Calculated properties

zinc-blende AlP (F-43m), Gd on Al's site / DFT-HSE06 / lowest stable charge 0.00 e
InAl3P4 (P-43m, cubic), Cr in an interstitial position, ordered alloy / DFT-HSE06 (remark: a lower state may be missing; this method missed its lab check) / lowest stable charge 0.00 e
InAl3As4 (P-43m, cubic), Si in an interstitial position, ordered alloy / r2SCAN with HSE06 band edges (remark: a charge may not be stable; a lower state may be missing; a further charge may be stable) / lowest stable charge -2 e
ferroelectric LiNbO3, Cu atom occupying a Nb lattice site / DD-RSH-CAM (remark: a further charge may be stable; a charge may not be stable; this method missed its lab check) / lowest stable charge -4 e
Al4Sb3As (P-43m), interstitial C, an ordered alloy / r2SCAN+rVV10 with HSE06 band edges (remark: a lower state may be missing; a charge may not be stable) / lowest stable charge -2 e
InAlP2 (P-4m2, tetragonal), Si in an interstitial position / DD-RSH-CAM (remark: a lower state may be missing; a charge may not be stable; this method missed its lab check) / lowest stable charge -2 e
Al2SbAs (P-4m2, tetragonal), Bi atom occupying an Al lattice site, ordered alloy / DD-RSH-CAM (remark: a further charge may be stable) / lowest stable charge 0.00 e
Al7BN8 (Cm), Ir on B's site, an ordered alloy / r2SCAN with HSE06 band edges (remark: a charge may not be stable; the carriers may be the host's own) / lowest stable charge -4 e
GaAlSb2 (P-4m2, tetragonal), Cu atom occupying an Al lattice site, ordered alloy / r2SCAN+rVV10 with HSE06 band edges (remark: this method missed its lab check) / lowest stable charge -2 e
zircon-type HfSiO4, Be atom occupying a Hf lattice site / DFT-HSE06 / lowest stable charge -2 e
α-Ga2O3, Ag in an interstitial position / DD-RSH-CAM (remark: a lower state may be missing; this method missed its lab check) / lowest stable charge 0.00 e
luzonite Ga3AlAs4 (P-43m), interstitial Fe, an ordered alloy / DFT-HSE06 (remark: a lower state may be missing; this method missed its lab check) / lowest stable charge 0.00 e
cristobalite-like GeSe2 (I-42d, tetragonal), Cr atom occupying a Ge lattice site / r2SCAN+rVV10 with HSE06 band edges (remark: a charge may not be stable; this method missed its lab check) / lowest stable charge -3 e
quartz-type GeO2, Pd in an interstitial position / r2SCAN with HSE06 band edges (remark: a lower state may be missing; a charge may not be stable) / lowest stable charge -2 e
YAG (Y3Al5O12) (Ia-3d), Ni on Y's site / DFT-HSE06 (remark: a further charge may be stable; this method missed its lab check) / lowest stable charge -2 e